Simulation summary

When HfTeO5 (P-1) is calculated with DFT (r2SCAN), the ΔEf is -2.15 eV per atom.